Simulation summary

At the GFN1-xTB (tight binding) level, Bi6S2Te7 in C2/m (-1.5% biaxial strain in the (100) plane) shows a strain energy of 3.828 meV/atom and a mean in-plane normal stress in the tension-positive convention of -1.354 GPa.